Calculated properties

[r2SCAN] amorphous InGaZnO4 (cooled at 270 K/ps), O atom (bonded to 2 In and 2 Ga; 3.14 Å from the defect) at interstitial H (charge -1; as a hydroxyl; nearest metals In at 2.6 Å, In at 2.7 Å, Ga at 2.8 Å, In at 2.8 Å and In at 3.0 Å) (remark: not checked against measurements; a learned potential made the glass; metals trap two of the electrons, and in HSE06 such forms are almost never as stable as charge +1; includes a lasting rearrangement of the glass; without the cell's charged background, about 0.2 eV higher per unit of positive charge; with the core hole its sign may differ): initial-state O 1s binding energy relative to the average for oxygen in the defect-free film = 0.69 eV, defect-induced initial-state shift in the O 1s binding energy of the same atom = 0.14 eV